Simulation summary

Compound  Case  Method  D(E) averaged from about 0.2 eV below to about 0.2 eV above EF [states/eV per atom]  Spin polarisation in the vicinity of the Fermi level [%]  Maximum local spin moment [Bohr magnetons]  Strain energy Es [meV atom⁻¹]  Average in-plane stress σ2D (+ tensile, − compressive) [N/m]
V3GeSe8  sheet, +4.8% biaxial strain in its plane  PBE  0.644  22.16  0.921  33.45  2.862